Simulation summary

crystal & symmetry & functional & result \\
\hline
orthorhombic BGaMo & Cmcm & r2SCAN meta-GGA & ε$_2$ at 0.5 eV excluding the intraband (Drude) term 21; ε$_2$ at 0.75 eV excluding the intraband (Drude) term 25; ε$_2$ at 1 eV excluding the intraband (Drude) term 22; ε$_2$ at 1.25 eV excluding the intraband (Drude) term 17; ε$_2$ at 1.5 eV excluding the intraband (Drude) term 13; ε$_2$ at 2 eV excluding the intraband (Drude) term 13 \\
tetragonal MgPdPtSc & P4mm & r2SCAN meta-GGA & ε$_2$ at 0.5 eV excluding the intraband (Drude) term 64; ε$_2$ at 0.75 eV excluding the intraband (Drude) term 32; ε$_2$ at 1 eV excluding the intraband (Drude) term 20; ε$_2$ at 1.25 eV excluding the intraband (Drude) term 14; ε$_2$ at 1.5 eV excluding the intraband (Drude) term 12; ε$_2$ at 2 eV excluding the intraband (Drude) term 11 \\
cubic HfSn & P2$_1$3 & r2SCAN meta-GGA & ε$_2$ at 3 eV excluding the intraband (Drude) term 14; ε$_2$ at 5 eV excluding the intraband (Drude) term 12 \\
Mg14ZnBi & P-6m2 & r2SCAN meta-GGA & ε$_2$ at 0.5 eV excluding the intraband (Drude) term 179; ε$_2$ at 0.75 eV excluding the intraband (Drude) term 105; ε$_2$ at 1 eV excluding the intraband (Drude) term 74; ε$_2$ at 1.25 eV excluding the intraband (Drude) term 53; ε$_2$ at 1.5 eV excluding the intraband (Drude) term 36; ε$_2$ at 2 eV excluding the intraband (Drude) term 16 \\
Ca2Rh2Zn & Immm & r2SCAN meta-GGA & ε$_2$ at 3 eV excluding the intraband (Drude) term 11; ε$_2$ at 5 eV excluding the intraband (Drude) term 3.7 \\
triclinic CuIn$_2$SSe$_3$ & P1 & r2SCAN+rVV10 & ε$_2$ at 0.5 eV excluding the intraband (Drude) term 15; ε$_2$ at 0.75 eV excluding the intraband (Drude) term 7.8; ε$_2$ at 1 eV excluding the intraband (Drude) term 2.6; ε$_2$ at 1.25 eV excluding the intraband (Drude) term 1.3; ε$_2$ at 1.5 eV excluding the intraband (Drude) term 0.83; ε$_2$ at 2 eV excluding the intraband (Drude) term 0.90 \\
orthorhombic Ag$_6$Au$_5$In & Immm & r2SCAN meta-GGA & ε$_2$ at 3 eV excluding the intraband (Drude) term 4.3; ε$_2$ at 5 eV excluding the intraband (Drude) term 4.1 \\
rhombohedral Mg$_3$Rh$_3$Sb & R$\bar{3}$m & r2SCAN meta-GGA & ε$_2$ at 3 eV excluding the intraband (Drude) term 7.1; ε$_2$ at 5 eV excluding the intraband (Drude) term 7.2 \\
monoclinic Mo$_4$Pt$_2$Rh$_3$ & C2/m & r2SCAN meta-GGA & ε$_2$ at 0.5 eV excluding the intraband (Drude) term 138; ε$_2$ at 0.75 eV excluding the intraband (Drude) term 93; ε$_2$ at 1 eV excluding the intraband (Drude) term 66; ε$_2$ at 1.25 eV excluding the intraband (Drude) term 54; ε$_2$ at 1.5 eV excluding the intraband (Drude) term 48; ε$_2$ at 2 eV excluding the intraband (Drude) term 38 \\
InBi & Fm-3m & r2SCAN+rVV10 & ε$_2$ at 3 eV excluding the intraband (Drude) term 5.9; ε$_2$ at 5 eV excluding the intraband (Drude) term 3.2 \\
cubic Cu$_6$MgY$_{12}$ & Im$\bar{3}$ & r2SCAN meta-GGA & ε$_2$ at 3 eV excluding the intraband (Drude) term 7.8; ε$_2$ at 5 eV excluding the intraband (Drude) term 5.1 \\
orthorhombic InLaPd & Pnma & r2SCAN meta-GGA & ε$_2$ at 3 eV excluding the intraband (Drude) term 11; ε$_2$ at 5 eV excluding the intraband (Drude) term 7.1 \\
Sr6Pd2Zn & P-31m & r2SCAN meta-GGA & ε$_2$ at 0.5 eV excluding the intraband (Drude) term 65; ε$_2$ at 0.75 eV excluding the intraband (Drude) term 44; ε$_2$ at 1 eV excluding the intraband (Drude) term 31; ε$_2$ at 1.25 eV excluding the intraband (Drude) term 19; ε$_2$ at 1.5 eV excluding the intraband (Drude) term 17; ε$_2$ at 2 eV excluding the intraband (Drude) term 7.2 \\
rhombohedral CaZn$_{17}$Zr & R3m & r2SCAN meta-GGA & ε$_2$ at 0.5 eV excluding the intraband (Drude) term 111; ε$_2$ at 0.75 eV excluding the intraband (Drude) term 73; ε$_2$ at 1 eV excluding the intraband (Drude) term 51; ε$_2$ at 1.25 eV excluding the intraband (Drude) term 34; ε$_2$ at 1.5 eV excluding the intraband (Drude) term 32; ε$_2$ at 2 eV excluding the intraband (Drude) term 27 \\
tetragonal AgBa$_5$Pt$_2$ & I4/mcm & r2SCAN meta-GGA & ε$_2$ at 0.5 eV excluding the intraband (Drude) term 67; ε$_2$ at 0.75 eV excluding the intraband (Drude) term 43; ε$_2$ at 1 eV excluding the intraband (Drude) term 32; ε$_2$ at 1.25 eV excluding the intraband (Drude) term 21; ε$_2$ at 1.5 eV excluding the intraband (Drude) term 14; ε$_2$ at 2 eV excluding the intraband (Drude) term 8.6 \\
monoclinic Al$_2$Ge$_3$Sr$_2$ & C2/m & r2SCAN meta-GGA & ε$_2$ at 3 eV excluding the intraband (Drude) term 15; ε$_2$ at 5 eV excluding the intraband (Drude) term 9.4 \\
hexagonal Cu$_2$ScZn & P6$_3$/mmc & r2SCAN meta-GGA & ε$_2$ at 0.5 eV excluding the intraband (Drude) term 98; ε$_2$ at 0.75 eV excluding the intraband (Drude) term 42; ε$_2$ at 1 eV excluding the intraband (Drude) term 21; ε$_2$ at 1.25 eV excluding the intraband (Drude) term 14; ε$_2$ at 1.5 eV excluding the intraband (Drude) term 9.1; ε$_2$ at 2 eV excluding the intraband (Drude) term 10 \\
tetragonal HfMnNb & I4mm & r2SCAN meta-GGA & ε$_2$ at 0.5 eV excluding the intraband (Drude) term 50; ε$_2$ at 0.75 eV excluding the intraband (Drude) term 35; ε$_2$ at 1 eV excluding the intraband (Drude) term 21; ε$_2$ at 1.25 eV excluding the intraband (Drude) term 21; ε$_2$ at 1.5 eV excluding the intraband (Drude) term 27; ε$_2$ at 2 eV excluding the intraband (Drude) term 32 \\
Ru4AuAl5 & P4/mmm & r2SCAN meta-GGA & ε$_2$ at 3 eV excluding the intraband (Drude) term 9.5; ε$_2$ at 5 eV excluding the intraband (Drude) term 7.5 \\
hexagonal FeNi$_6$Rh & P$\bar{6}$m2 & r2SCAN meta-GGA & ε$_2$ at 3 eV excluding the intraband (Drude) term 14; ε$_2$ at 5 eV excluding the intraband (Drude) term 5.2 \\
Ti2MnCu & Fm-3m & r2SCAN meta-GGA & ε$_2$ at 3 eV excluding the intraband (Drude) term 26; ε$_2$ at 5 eV excluding the intraband (Drude) term 9.8 \\
CrNi9Al2 & P4/mmm & r2SCAN meta-GGA & ε$_2$ at 3 eV excluding the intraband (Drude) term 12; ε$_2$ at 5 eV excluding the intraband (Drude) term 5.9 \\
tetragonal Ga$_3$GePt$_4$Sr$_2$ & P$\bar{4}$m2 & r2SCAN meta-GGA & ε$_2$ at 3 eV excluding the intraband (Drude) term 6.4; ε$_2$ at 5 eV excluding the intraband (Drude) term 5.1 \\
orthorhombic C$_4$Lu$_4$Ni$_{13}$ & Cmmm & r2SCAN meta-GGA & ε$_2$ at 3 eV excluding the intraband (Drude) term 11; ε$_2$ at 5 eV excluding the intraband (Drude) term 7.2 \\
tetragonal zirconium monotelluride & P4/nmm & r2SCAN+rVV10 & ε$_2$ at 3 eV excluding the intraband (Drude) term 8.6; ε$_2$ at 5 eV excluding the intraband (Drude) term 9.6 \\
PtIn4 & I4/mmm & r2SCAN meta-GGA & ε$_2$ at 0.5 eV excluding the intraband (Drude) term 60; ε$_2$ at 0.75 eV excluding the intraband (Drude) term 40; ε$_2$ at 1 eV excluding the intraband (Drude) term 23; ε$_2$ at 1.25 eV excluding the intraband (Drude) term 21; ε$_2$ at 1.5 eV excluding the intraband (Drude) term 25; ε$_2$ at 2 eV excluding the intraband (Drude) term 21 \\
orthorhombic Ba$_3$Sn$_3$Zn$_2$ & Cmcm & r2SCAN meta-GGA & ε$_2$ at 3 eV excluding the intraband (Drude) term 11; ε$_2$ at 5 eV excluding the intraband (Drude) term 6.5 \\
CoAuSe2 & P63/mmc & r2SCAN meta-GGA & ε$_2$ at 0.5 eV excluding the intraband (Drude) term 0.00; ε$_2$ at 0.75 eV excluding the intraband (Drude) term 0.00; ε$_2$ at 1 eV excluding the intraband (Drude) term 0.95; ε$_2$ at 1.25 eV excluding the intraband (Drude) term 6.1; ε$_2$ at 1.5 eV excluding the intraband (Drude) term 10; ε$_2$ at 2 eV excluding the intraband (Drude) term 16 \\
orthorhombic CaCoNi & Imma & r2SCAN meta-GGA & ε$_2$ at 0.5 eV excluding the intraband (Drude) term 29; ε$_2$ at 0.75 eV excluding the intraband (Drude) term 39; ε$_2$ at 1 eV excluding the intraband (Drude) term 43; ε$_2$ at 1.25 eV excluding the intraband (Drude) term 33; ε$_2$ at 1.5 eV excluding the intraband (Drude) term 28; ε$_2$ at 2 eV excluding the intraband (Drude) term 19 \\
orthorhombic Mo$_2$Ti$_3$Zn & Cmmm & r2SCAN meta-GGA & ε$_2$ at 0.5 eV excluding the intraband (Drude) term 78; ε$_2$ at 0.75 eV excluding the intraband (Drude) term 58; ε$_2$ at 1 eV excluding the intraband (Drude) term 49; ε$_2$ at 1.25 eV excluding the intraband (Drude) term 36; ε$_2$ at 1.5 eV excluding the intraband (Drude) term 28; ε$_2$ at 2 eV excluding the intraband (Drude) term 26 \\
skutterudite rhodium triantimonide & - & r2SCAN meta-GGA & ε$_2$ at 0.5 eV excluding the intraband (Drude) term 3.2; ε$_2$ at 0.75 eV excluding the intraband (Drude) term 2.7; ε$_2$ at 1 eV excluding the intraband (Drude) term 2.9; ε$_2$ at 1.25 eV excluding the intraband (Drude) term 5.0; ε$_2$ at 1.5 eV excluding the intraband (Drude) term 10; ε$_2$ at 2 eV excluding the intraband (Drude) term 30 \\
tetragonal Ge$_3$PPd$_4$Sr$_2$ & P$\bar{4}$m2 & r2SCAN meta-GGA & ε$_2$ at 3 eV excluding the intraband (Drude) term 5.5; ε$_2$ at 5 eV excluding the intraband (Drude) term 7.2 \\